Compound  Space group  Theory  Density [g/cm³]  Energy above competing phases [meV/atom]  Cohesive energy [eV/atom]  States at Fermi level [per eV per atom]
LaCuGa  Pnma  DFT-r2SCAN  7.22  9  4.05  0.58